Calculated properties

According to BEEF-vdW on rescaled rev-vdW-DF2 geometries, the N_Ti defect 0.2 Å beneath the Si/Ti-terminated (0001) surface of Ti5Si3 (N does not stay on-site when relaxed) (remark: the same calculation in rev-vdW-DF2 missed its lab check on pure metals) has a substitution energy (N taken from gaseous NH3 minus 3/2 H2, Ti returned to solid Ti) of -0.69 eV and a segregation energy (from the like site 5.1 Å deep, negative if this site is favored) of -1.79 eV.